First-principles data

SevenNet-0 (machine-learned potential) gives orthorhombic AsCd2P3Sn2 (Fmm2) a volume of 27 Å³/atom. MACE-MPA-0 (machine-learned potential) gives orthorhombic AlCu2 (Cmcm) a volume of 13 Å³/atom. hybrid DFT (HSE06) gives monoclinic AsCsZn (C2/m) a volume of 34 Å³/atom. MACE-MPA-0 (machine-learned potential) predicts that orthorhombic GeO4Pb2 (Pmc2_1) (remark: doubtful: it relaxed to a cell whose proportions differ from the given one's by over 8%) has a volume of 18 Å³/atom. rev-vdW-DF2 predicts that cubic MgSc4Se8Zn (F-43m) has a volume of 25 Å³/atom. DFT (PBEsol) predicts that orthorhombic AuPt4Zn3 (Fmm2) has a volume of 15 Å³/atom. DFT (r2SCAN) predicts that monoclinic Cs2S4SrZn2 (C2/m) has a volume of 28 Å³/atom. DFT (PBEsol) gives tetragonal GaMgRu (I4mm) a volume of 15 Å³/atom.